First-principles data

* cubic triniobium aluminide (Nb3Al) (space group Pm-3n), freestanding 1.76 nm thick membrane with (100) surface orientation, made, 13 atomic layers, both faces Al/Nb-terminated, 300 K, current along the more conductive in-plane <100> axis, by projection on atomic spheres: r²SCAN (remark: magnetic here, unlike the bulk, perhaps spuriously; functionals differ widely on its moments) proportion of the total ballistic conductance G_bal on the Al and Nb atoms of plane 1 from the top 8.0 %, relative contribution of atomic layer 2 from the top (niobium) to the ballistic conductance 4.7 %, proportion of the total ballistic conductance G_bal on the Al and Nb atoms of plane 3 from the top 8.8 %, relative contribution of atomic layer 4 from the top (niobium) to the ballistic conductance 5.7 %, proportion of the total ballistic conductance G_bal on the Al and Nb atoms of plane 5 from the top 10.7 %, relative contribution of atomic layer 6 from the top (niobium) to the ballistic conductance 5.8 %
* cubic OsAl (space group Pm-3m), freestanding 4.03 nm thick membrane with (110) surface orientation, made, 19 atomic layers, 300 K, current along [001], by projection on atomic spheres: r²SCAN proportion of the total ballistic conductance G_bal on the Al and Os atoms of plane 13 from the top 5.1 %, proportion of the total ballistic conductance G_bal on the Al and Os atoms of plane 14 from the top 5.2 %, proportion of the total ballistic conductance G_bal on the Al and Os atoms of plane 15 from the top 5.2 %, proportion of the total ballistic conductance G_bal on the Al and Os atoms of plane 16 from the top 5.0 %, proportion of the total ballistic conductance G_bal on the Al and Os atoms of plane 17 from the top 4.6 %, proportion of the total ballistic conductance G_bal on the Al and Os atoms of plane 18 from the top 5.6 %
* tetragonal titanium aluminide (TiAl) (space group P4/mmm), freestanding 2.31 nm thick membrane with (111) surface orientation, made, indices of the four-atom cell, 10 atomic layers, 300 K, current along [1-10], by projection on atomic spheres: r²SCAN (remark: a lower magnetic state may have been missed; magnetic here, unlike the bulk, perhaps spuriously; functionals differ widely on its moments) proportion of the total ballistic conductance G_bal on the Al and Ti atoms of plane 1 from the top 7.2 %, proportion of the total ballistic conductance G_bal on the Al and Ti atoms of plane 2 from the top 10.1 %, proportion of the total ballistic conductance G_bal on the Al and Ti atoms of plane 3 from the top 10.4 %, proportion of the total ballistic conductance G_bal on the Al and Ti atoms of plane 4 from the top 11.0 %, proportion of the total ballistic conductance G_bal on the Al and Ti atoms of plane 5 from the top 11.4 %
* hexagonal tantalum disilicide (TaSi2) (space group P6_222), isolated [2-1-10] nanowire with a diameter of 1.18 nm, made, 36 atoms per repeat, as Ta12Si24, 300 K, current along the wire, by projection on atomic spheres: r²SCAN (remark: partly reconstructed from the ideal cut; magnetic here, unlike the bulk, perhaps spuriously) fraction of the ballistic conductance carried by undercoordinated atoms 82.0 %
* cubic tantalum (Ta) (space group Im-3m), freestanding 2.96 nm thick membrane with (111) surface orientation, made, 31 atomic layers, 300 K, current along [10-1], by projection on atomic spheres: r²SCAN (remark: magnetic here, unlike the bulk, perhaps spuriously; functionals differ widely on its moments) fraction of the ballistic conductance carried by layer 13 from the top 3.7 %, fraction of the ballistic conductance carried by layer 14 from the top 3.6 %, fraction of the ballistic conductance carried by layer 15 from the top 3.6 %, fraction of the ballistic conductance carried by layer 16 from the top 3.8 %
* cubic gold (Au) (space group Fm-3m), freestanding 0.71 nm thick membrane with (111) surface orientation, made, 3 atomic layers, with 6.8 Cl atoms/nm² adsorbed in an ordered layer on the top face, 300 K, current along [10-1], by projection on atomic spheres: r²SCAN (remark: the adsorbed atoms are so close that they probably repel and overlap) fraction of the ballistic conductance carried by the adsorbed Cl atoms 14.3 %, fraction of the ballistic conductance carried by layer 1 from the top 24.6 %, fraction of the ballistic conductance carried by layer 2 from the top 29.8 %, fraction of the ballistic conductance carried by layer 3 from the top 31.3 %
* cubic tantalum nitride (TaN) (space group Fm-3m), freestanding 0.66 nm thick membrane with (100) surface orientation, made, 3 atomic layers, 300 K, current along [011], by projection on atomic spheres: r²SCAN proportion of the total ballistic conductance G_bal on the Ta and N atoms of plane 1 from the top 34.5 %, proportion of the total ballistic conductance G_bal on the Ta and N atoms of plane 2 from the top 30.9 %
* cubic purple plague (AuAl2) (space group Fm-3m), freestanding 2.97 nm thick membrane with (110) surface orientation, made, 14 atomic layers, 300 K, current along [1-10], by projection on atomic spheres: r²SCAN proportion of the total ballistic conductance G_bal on the Al and Au atoms of plane 1 from the top 8.8 %, proportion of the total ballistic conductance G_bal on the Al and Au atoms of plane 2 from the top 7.0 %, proportion of the total ballistic conductance G_bal on the Al and Au atoms of plane 3 from the top 7.1 %, proportion of the total ballistic conductance G_bal on the Al and Au atoms of plane 4 from the top 6.7 %, proportion of the total ballistic conductance G_bal on the Al and Au atoms of plane 5 from the top 6.8 %, proportion of the total ballistic conductance G_bal on the Al and Au atoms of plane 6 from the top 6.9 %
* orthorhombic dinickel silicide (Ni2Si) (space group Pnma), freestanding 1.05 nm thick membrane with (001) surface orientation, made, 18 atomic layers, both faces Ni-terminated and cut 0.64 Å above the next Si layer, 300 K, current along [010], by projection on atomic spheres: r²SCAN relative contribution of atomic layer 7 from the top (nickel) to the ballistic conductance 8.8 %, relative contribution of atomic layer 8 from the top (silicon) to the ballistic conductance 1.1 %, relative contribution of atomic layer 9 from the top (nickel) to the ballistic conductance 8.4 %
* tetragonal titanium trialuminide (Al3Ti) (space group I4/mmm), isolated [110] nanowire with a diameter of 1.33 nm, made, D022 structure, 48 atoms per repeat, as Al36Ti12, 300 K, current along the wire, by projection on atomic spheres: r²SCAN (remark: magnetic here, unlike the bulk, perhaps spuriously) fraction of the ballistic conductance carried by undercoordinated atoms 60.0 %
* cubic hafnium nitride (HfN) (space group Fm-3m), freestanding 2.99 nm thick membrane with (111) surface orientation, made, 23 atomic layers, both faces Hf-terminated, 300 K, current along [10-1], by projection on atomic spheres: r²SCAN (remark: a slightly lower magnetic state may exist) relative contribution of atomic layer 7 from the top (hafnium) to the ballistic conductance 5.9 %, relative contribution of atomic layer 8 from the top (nitrogen) to the ballistic conductance 1.5 %, relative contribution of atomic layer 9 from the top (hafnium) to the ballistic conductance 6.7 %, relative contribution of atomic layer 10 from the top (nitrogen) to the ballistic conductance 1.5 %, relative contribution of atomic layer 11 from the top (hafnium) to the ballistic conductance 6.5 %, relative contribution of atomic layer 12 from the top (nitrogen) to the ballistic conductance 1.5 %
* MoP (space group P-6m2), free-standing 3.02 nm thick (0001) film, 19 atomic layers, both faces Mo-terminated, with 5.5 H atoms/nm² adsorbed in an ordered layer on the top face, 300 K, current along [11-20], by projection on atomic spheres: r²SCAN relative contribution of atomic layer 6 from the top (phosphorus) to the ballistic conductance 0.5 %, relative contribution of atomic layer 7 from the top (molybdenum) to the ballistic conductance 8.1 %, relative contribution of atomic layer 8 from the top (phosphorus) to the ballistic conductance 0.5 %, relative contribution of atomic layer 9 from the top (molybdenum) to the ballistic conductance 7.9 %, relative contribution of atomic layer 10 from the top (phosphorus) to the ballistic conductance 0.5 %, relative contribution of atomic layer 11 from the top (molybdenum) to the ballistic conductance 8.0 %
* Os2Al3 (space group I4/mmm), free-standing 1.27 nm thick (101) film, 21 atomic layers, both faces Al-terminated and cut 0.59 Å above the next Al layer, 300 K, current along [010], by projection on atomic spheres: r²SCAN (remark: magnetic here, unlike the bulk, perhaps spuriously; functionals differ widely on its moments) relative contribution of atomic layer 7 from the top (aluminum) to the ballistic conductance 1.2 %, relative contribution of atomic layer 8 from the top (osmium) to the ballistic conductance 11.2 %, relative contribution of atomic layer 9 from the top (osmium) to the ballistic conductance 10.3 %, relative contribution of atomic layer 10 from the top (aluminum) to the ballistic conductance 1.2 %, relative contribution of atomic layer 11 from the top (aluminum) to the ballistic conductance 0.4 %, relative contribution of atomic layer 12 from the top (aluminum) to the ballistic conductance 1.2 %
* trigonal ditantalum nitride (Ta2N) (space group P-3m1), freestanding 1.24 nm thick membrane with (10-10) surface orientation, made, 14 atomic layers, both faces Ta-terminated and cut 0.89 Å above the next Ta layer, 300 K, current along [1-210], by projection on atomic spheres: r²SCAN (remark: magnetic here, unlike the bulk, perhaps spuriously; functionals differ widely on its moments) relative contribution of atomic layer 1 from the top (tantalum) to the ballistic conductance 14.5 %, relative contribution of atomic layer 2 from the top (tantalum) to the ballistic conductance 10.2 %, relative contribution of atomic layer 3 from the top (nitrogen) to the ballistic conductance 1.1 %, relative contribution of atomic layer 4 from the top (tantalum) to the ballistic conductance 7.5 %, relative contribution of atomic layer 5 from the top (tantalum) to the ballistic conductance 7.3 %, relative contribution of atomic layer 6 from the top (nitrogen) to the ballistic conductance 1.2 %
* cubic platinum (Pt) (space group Fm-3m), freestanding 1.13 nm thick membrane with (111) surface orientation, made, 5 atomic layers, with 7.5 N atoms/nm² adsorbed in an ordered layer on the top face, 300 K, current along [10-1], by projection on atomic spheres: GGA-PBEsol (remark: the adsorbed layer is unstable against desorbing as molecules) fraction of the ballistic conductance carried by the adsorbed N atoms 1.5 %, fraction of the ballistic conductance carried by layer 1 from the top 8.3 %, fraction of the ballistic conductance carried by layer 2 from the top 18.5 %, fraction of the ballistic conductance carried by layer 3 from the top 22.9 %, fraction of the ballistic conductance carried by layer 4 from the top 26.3 %, fraction of the ballistic conductance carried by layer 5 from the top 22.6 %
* NiSi (space group Pnma), free-standing 1.17 nm thick (010) film, 7 atomic layers, with 3.5 Cl atoms/nm² adsorbed in an ordered layer on the top face, 300 K, current along [100], by projection on atomic spheres: r²SCAN proportion of the total ballistic conductance G_bal on the Ni and Si atoms of plane 6 from the top 14.0 %, proportion of the total ballistic conductance G_bal on the Ni and Si atoms of plane 7 from the top 18.9 %